Simulation summary

Within rev-vdW-DF2//r2SCAN+rVV10, the etch step (*O)SiF3 + H2S(g) → *OH + SiF3(SH)(g) (H2S breaking the last Si-O back bond; once the site has reacted with 2 HF) on SiO2(101) surface in the α-cristobalite phase with a silanol number of 4.9 OH/nm² (single silanols) (1.63 nm² surface cell) (remark: r2SCAN+rVV10 missed its lab check on barriers) is found to have an energy barrier from the adsorbed reactants to the transition state of 1.77 eV, a transition-state energy minus the sum of the isolated reactant energies of 1.29 eV and an activation energy of the reverse reaction starting from the adsorbed products of 1.08 eV.
The reaction Ge2H6(g) → GeH3* + GeH3* (dissociative adsorption; the two halves go to facing atoms of two dimer rows) at whichever two nearby dimer atoms give the lowest path (bare Si and bare Si) on clean (001) surface of silicon with 2×1 periodicity (2.36 nm² surface cell) was studied in HSE06-D3(BJ)//r2SCAN+rVV10 (remark: r2SCAN+rVV10 missed its lab check on barriers; a state with two lone dangling bonds may have a lower, spin-polarized form), where its activation barrier from the adsorbed state equals 0.58 eV, its ΔE‡ measured from the infinitely separated reactants equals -0.33 eV, its reverse reaction barrier equals 2.04 eV and its overall kinetic barrier (largest cumulative energy climb between any state and a later one) equals 0.58 eV.
The reaction N-H* + MoCp2H2 → N-MoH(C5H5)2* + H2 (MoCp2H2 = bis(cyclopentadienyl)dihydridomolybdenum) on a-Si3N4 with 4.3 NH2/nm² and 4.3 NH/nm² (1.16 nm² supercell) was studied in ωB97M-V//r2SCAN+rVV10 (remark: r2SCAN+rVV10 missed its lab check on barriers; its edge-sharing tetrahedra may be unusually reactive; one patch of a glass that a learned potential made; the slab has a lower form), where its E_a from the adsorbed state equals 2.99 eV and its transition-state level, with the zero of energy at the separated reactants equals 2.03 eV.
Within rev-vdW-DF2//r2SCAN+rVV10, the reaction Ge-H* + PCl3 → Ge-Cl* + PHCl2 on H-terminated Si0.5Ge0.5(100)-(2×1) (one H per dimer atom) (1.22 nm² supercell) (remark: r2SCAN+rVV10 missed its lab check on barriers; a lower path may exist; one random arrangement of the alloy) is found to have an E_a from the adsorbed state of 1.08 eV and a transition-state level, with the zero of energy at the separated reactants of 0.76 eV.
The etch step *IrF + *F → IrF2(g) (the Ir is an adatom, and takes F from the terrace) on Ir(111) with 3.9 F per nm² on its terrace (1.02 nm² cell) was studied in rev-vdW-DF2//r2SCAN+rVV10 (remark: not checked against measurements; a higher saddle may lie on the way; a structure isn't fully relaxed), where its activation energy barrier equals 0.64 eV.